gallium chromium fluoride (GaCrF6) (space group R32); r2SCAN+U; energy of formation: -2.98 eV per atom